Simulation summary

Compound, Case, Method, Remark, Impurity–vacancy binding energy with a neighboring V_Ru (positive values mean attraction) [eV], Energy barrier for hopping into an adjacent Ru vacancy [eV]
Re substituted at the Ru position in non-crystalline Ru72B28, mean value over the sites sampled, r2SCAN meta-GGA, not checked against measurements; a learned potential made the glass; sites were chosen for an easy hop of the host's atom, -0.07, 0.95
Sb substituted at the Ru position in non-crystalline Ru50Ta50, mean value over the sites sampled, RPBE on r2SCAN geometries, not checked against measurements; a learned potential made the glass; only 1 site gave a value; sites were chosen for an easy hop of the host's atom, 0.45, 0.78
Ge substituted at the Ru position in non-crystalline Ru50Zr50, mean value over the sites sampled, r2SCAN meta-GGA, not checked against measurements; a learned potential made the glass; sites were chosen for an easy hop of the host's atom, 0.09, 1.22